{"formula": "NH2NH adsorbed on Ru(0001) precovered with 1.3 hfac per nm²", "case": "1.59 nm² cell, hfac: hexafluoroacetylacetonate", "xc": "RPBE//rev-vdW-DF2", "remark": "the same calculation in rev-vdW-DF2 missed its lab check on clean surfaces; the clean surface's cell may differ in width", "change in adsorbate binding energy from the clean surface (positive = weakened, negative = strengthened) [eV]": -0.33}
{"formula": "B- and P-doped silica glass with B:P:Si = 3:2:14 (simulated as Si28B6P4O75)", "case": "reaction Si-O + CH3OH → Si-OCH3 + H-O of one molecule with one Si-O bond, for one representative 1.62 Å Si–O bond, attacked Si coordinated by 4 O, leaving O by 2 Si, Si–O–Si angle 143°", "xc": "PBE0-D3(BJ) on r2SCAN+rVV10 geometries", "remark": "barely checked against measurements; the glass is a bond-switching model; probably about 0.2 eV too low, to judge by coupled cluster on molecules", "reaction barrier measured from the free molecule and the empty glass [eV]": 1.64, "ETS − E(lowest state of the molecule beside the bond) [eV]": 1.51}
{"formula": "In2O3 in the amorphous state", "case": "O atom (bonded to 4 In; 3.93 Å from the defect) at interstitial H (charge +1; as a hydroxyl; nearest metals In at 2.6 Å, In at 2.7 Å, In at 3.1 Å, In at 3.3 Å and In at 3.4 Å)", "xc": "LAK on r2SCAN geometries", "remark": "such values missed their lab check; a learned potential made the glass; includes a lasting rearrangement of the glass", "electric quadrupole coupling constant C_Q of the O-17 nucleus [MHz]": -1.66}
{"formula": "Si-N bond breaking by H2O (aqueous, Si3N4 cluster model Si(NH2)2(OH)-NHSiH3)", "case": "associative mechanism, in pure water, 6 extra water molecules treated explicitly", "xc": "ωB97M-V/SMD//B3LYP-D4", "remark": "this method missed its lab check; in ωB97M-V/SMD it lies below a neighboring minimum, so is no barrier from that side", "free energy of the Si–O bond-forming transition state TS1 relative to the isolated reactants at 25 °C [kJ mol⁻¹]": 47.4, "Gibbs free energy of the second transition state (H transfer) relative to the separated reactants at 25 °C [kJ mol⁻¹]": 49.0, "Gibbs free energy change at 25 °C from the separated reactants to the third transition state (2 H transfers) [kJ mol⁻¹]": 45.2, "Gibbs energy of the hydrogen-transfer transition state TS5 referenced to infinitely separated reactants at 25 °C [kJ mol⁻¹]": 21.0, "free-energy change at 25 °C on going from the separated reactants to the sixth transition state (cleavage of the Si-N bond) [kJ mol⁻¹]": 7.1}
{"formula": "Si dangling bond with threefold C back-bonding near the nitrided SiO2/4H-SiC interfaces on the polar c-plane faces", "case": "0.7 Å into the 4H-SiC from interface 1, the Si face, (0001), of 4H-SiC against nitrided SiO2, total charge 0, reaction: Si-H + NH3 → Si-NH2 + H2", "xc": "DFT-HSE06", "remark": "one path at one site in one model; an end point may not be fully relaxed; the path dips below its start; not checked against measurements", "energy of the initial state with respect to a lone neutral passivated site and a free NH3 molecule [eV]": 1.15}
{"formula": "otherwise Cl-covered Si(001)-2×1", "case": "reaction SnCl2(g) → SnCl2* (addition to dangling bonds; the Sn atom bridges the two sites) at the two atoms of one dimer (bare Ge and bare Ge), 2.36 nm² cell", "xc": "r2SCAN+rVV10", "remark": "not checked against measurements", "product energy relative to the isolated reactants [eV]": -1.12}
{"formula": "amorphous Al2O3 on amorphous InGaZnO4", "case": "O atom (bonded to 1 Ga at 1.84 Å, 1 Zn at 1.98 Å and 1 In at 2.04 Å; 2.6 Å from the defect's centre; 6.4 Å into the amorphous InGaZnO4 from the other interface) at an O vacancy with added F (charge +1; 6.3 Å into the amorphous InGaZnO4 from the interface) in a stack", "xc": "HSE06 ΔSCF", "remark": "atoms' shifts narrowly missed their lab check; one small model of the interface", "EB(O 1s, with defect) − EB(O 1s, same atom without defect) [eV]": 0.75}
{"formula": "one adsorbed Zn atom on an Re(0001) substrate", "xc": "transition-state theory on r2SCAN+rVV10", "remark": "this method missed its lab check on barriers; only a scale, as the barrier is under 3 kT", "single-path hopping rate in the most favourable direction at 400 °C [s⁻¹]": 1.8e+11}
{"formula": "NiAl (nickel monoaluminide)", "sg": "Pm-3m, cubic", "case": "scandium at the aluminum position (Sc_Al), chemical-potential range limited by precipitation of the pure elements or by vacancies forming spontaneously, without other compounds as competing phases", "xc": "optB86b-vdW on r2SCAN geometries", "remark": "not checked against measurements", "dissolution energy of Sc from bulk Sc (Ni-rich) [eV]": -0.89, "dissolution energy of Sc from bulk Sc (Al-rich) [eV]": 0.17}
{"formula": "gaseous Mg(iPr)2", "case": "name: diisopropylmagnesium", "xc": "binary-encounter-Bethe (BEB) theory on G0W0 levels//ωB97X-D3(BJ)", "remark": "not checked against measurements", "⟨σ_ion v⟩ for Maxwellian electrons at kT_e = 2 eV [m³/s]": 9.9e-16, "⟨σ_ion v⟩ for Maxwellian electrons at kT_e = 3 eV [m³/s]": 6.5e-15, "⟨σ_ion v⟩ for Maxwellian electrons at kT_e = 5 eV [m³/s]": 3.6e-14, "⟨σ_ion v⟩ for Maxwellian electrons at kT_e = 10 eV [m³/s]": 1.7e-13}
{"formula": "Ta2C (tantalum hemicarbide)", "sg": "P-3m1, trigonal", "case": "interstitial nitrogen (N_i), lowest-energy site, N coordinated by 6 Ta and 2 C, N from NH3 with H2 as by-product", "xc": "RPBE on rescaled r2SCAN geometries", "remark": "not checked against measurements", "solution energy without ZPE correction [eV]": 0.16, "ZPE-corrected solution energy (ZPE from r2SCAN) [eV]": -0.24}
{"formula": "amorphous In-Ga-Zn oxide (In:Ga:Zn = 2:1:3)", "case": "O atom (bonded to 1 In, 1 Ga and 2 Zn; 2.85 Å from the defect) at an O vacancy holding one H (charge +1; as H on metal; the missing O was bonded to 2 In and 1 Ga; nearest metals In at 2.1 Å, In at 2.3 Å, Ga at 2.7 Å, Zn at 3.0 Å and Ga at 3.2 Å)", "xc": "DFT-r2SCAN", "remark": "such values missed their lab check; a learned potential made the glass; includes a lasting rearrangement of the glass; the sign means little, as η is near 1", "electric quadrupole coupling constant C_Q of the O-17 nucleus [MHz]": 2.06, "η (EFG)": 0.95}